Crystal  Space group  Case  Method  Result
Na2O  Fm-3m  -1% uniaxial strain along [001]  PET-OMAD-S (machine-learned potential)  energy relative to the unstrained cell 0.437 meV/atom; uniaxial stress, positive in tension -0.976 GPa
zinc blende gallium arsenide  F4̄3m  +1.2% uniaxial strain along [110]  PET-OMAD-S (machine-learned potential)  energy relative to the unstrained cell 0.987 meV/atom; uniaxial stress, positive in tension 1.155 GPa
cubic zinc selenide  -  +1% biaxial strain in the (110) plane  WC  energy relative to the unstrained cell 1.378 meV/atom; mean in-plane stress, positive in tension 1.202 GPa
hexagonal SiSn  P6̄m2  -2.4% biaxial strain in the (0001) plane  TPSS  energy relative to the unstrained cell 14.78 meV/atom; mean in-plane stress, positive in tension -3.702 GPa